* SnPb$_3$S$_4$ (R3m): DFT (r2SCAN) volume 26.6 Å³/atom